wurtzite GaN, defect pair of a Sc atom occupying a Ga lattice site and a Ca atom occupying a Ga lattice site, charge 0, spin 1/2, about C1 symmetry, nucleus: N with 3 Ga at 1.96 to 1.99 Å and 1 Ca at 2.25 Å, with the most spin | PBEsol on HSE06 geometries | ¹⁴N isotropic hyperfine coupling constant: 13.4 MHz | ¹⁴N anisotropic hyperfine constant b (A∥ = a + 2b): 19.0 MHz | ¹⁴N nuclear quadrupole coupling constant: 0.55 MHz | Voronoi atomic spin population ρ: 0.410 electrons
2H-AlN, defect pair of a Ti atom occupying an Al lattice site and a Hf atom occupying an Al lattice site, charge +1, spin 1/2, about Cs symmetry, nucleus: N with 2 Al at 1.88 Å, 1 Hf at 2.01 Å and 1 Ti at 2.08 Å, 2.08 Å from the atom with the most spin | HSE06 | ¹⁴N isotropic hyperfine coupling constant: -3.32 MHz | ¹⁴N anisotropic hyperfine constant b (A∥ = a + 2b): 1.56 MHz | ¹⁴N nuclear quadrupole coupling constant: -1.13 MHz | η: 0.33 | Voronoi atomic spin population ρ: 0.036 electrons | Ns↑ − Ns↓ in the atom's PAW sphere: -0.001 electrons
beta-Si3N4 [P6_3/m], Ir interstitial, charge +1, spin 1, about S6 symmetry, nucleus: N with 3 Si at 1.73 to 1.74 Å, 3.29 Å from the atom with the most spin, mean of 6 alike | PBEsol on HSE06 geometries | ¹⁴N isotropic hyperfine coupling constant: -0.33 MHz | ¹⁴N anisotropic hyperfine constant b (A∥ = a + 2b): 0.10 MHz | ¹⁴N nuclear quadrupole coupling constant: -2.24 MHz | Voronoi atomic spin population ρ: -0.003 electrons
BN [F-43m], defect pair of a H interstitial and a Mg atom occupying a B lattice site, charge +1, spin 1/2, about Cs symmetry, nucleus: N with 3 B at 1.52 Å and 1 Mg at 1.86 Å, with the most spin | PBEsol on HSE06 geometries (remark: probably depends on the cell's size) | ¹⁴N isotropic hyperfine coupling constant: 5.56 MHz | ¹⁴N anisotropic hyperfine constant b (A∥ = a + 2b): 10.6 MHz | Voronoi atomic spin population ρ: 0.188 electrons